Simulation summary

crystal & space group & system & functional & remark & result \\
\hline
LaBi(100)/Ga$_{3}$PO$_{7}$(11$\bar{2}$0) & - & - & r2SCAN+rVV10 with HSE06 band edges & this method failed a lab check: a barrier's change between two metals on one substrate & Φ$_{Bn}$ 1.20 eV; Φ$_{Bp}$ 4.27 eV \\
Mn3FeCo4 & P4/mmm & (103) surface & r²SCAN & - & electron work function 4.32 eV \\
Hf1 Ir2 Si1 & Cmcm & - & r²SCAN & - & volume 15.3 Å^3/atom \\
Fm-3m ScS(100) on P-4m2 Ga2AsP(001) [zincblende (100)] & - & - & r2SCAN+rVV10 & - & minimum interfacial distance 2.65 Å; potential step due to the interface dipole -1.79 eV \\
Nb(100) on MnIr(110) & - & - & r2SCAN+rVV10 & - & W$_{sep}$ 4.54 J m⁻²; minimum interfacial distance 2.39 Å; ΔΦ (Nb relative to MnIr) -1.24 eV \\
Pd(110)/BiGaO$_{3}$(001), coincidence cell 2 & - & - & r2SCAN+rVV10 with HSE06 band edges & this method failed a lab check: a barrier's change between two metals on one substrate & Φ$_{Bn}$ 1.02 eV; Φ$_{Bp}$ 1.92 eV \\
PtIn$_{2}$(110)/Rb$_{2}$PtS$_{2}$(011) & - & - & r2SCAN+rVV10 with HSE06 band edges & this method failed a lab check: a barrier's change between two metals on one substrate & Φ$_{Bn}$ 1.55 eV; Φ$_{Bp}$ 0.861 eV \\
P63/mmc Be(0001) on P-3m1 CaMg2Bi2(0001) & - & - & r2SCAN+rVV10 with HSE06 band edges & this method failed a lab check: a barrier's change between two metals on one substrate & Φ$_{Bn}$ 0.847 eV \\
Cu1 Ni9 Ta2 & P4/mmm & - & r²SCAN & - & W$_{ad}$ on MgO(001) (r2SCAN) 0.59 J m⁻² \\
Na(110) on FeRh(110), coincidence cell 3 & - & - & r2SCAN+rVV10 & - & W$_{sep}$ 1.46 J m⁻²; minimum interfacial distance 2.76 Å; ΔΦ (Na relative to FeRh) -2.00 eV \\
LaSe(100) on cubic NbN(100) & - & - & r2SCAN+rVV10 & - & W$_{sep}$ 1.24 J m⁻²; minimum interfacial distance 2.53 Å; ΔΦ (LaSe relative to NbN) -0.864 eV \\
ScGe$_{2}$(010) on Sr$_{3}$Ti$_{2}$O$_{7}$(001), coincidence cell 2 & - & - & r2SCAN+rVV10 & - & minimum interfacial distance 2.02 Å; potential step due to the interface dipole 1.62 eV \\